Bi2Sn3As6 in Cm | rev-vdW-DF2 | density of electronic states g(E) within roughly 0.4 eV on either side of the Fermi level: 0.294 states/eV per atom
(010) In5NP2As2 surface in Cm, t_film = 8.2 Å | BEEF-vdW | CBM depth below vacuum: 4.47 eV
ScAg2Sb in P4/mmm, neutral V_Sb, periodic cell with 32 atoms | PBEsol | density of electronic states g(E) within roughly 0.4 eV on either side of the Fermi level: 0.459 states/eV per atom
(110) ordered Hf1.5Zr0.5Rh surface in P4/mmm, t_film = 6.9 Å | r2SCAN+D3(BJ)+SOC (remark: doubtful: it includes the strain energy of another functional's geometry) | surface energy γ: 2.06 J/m2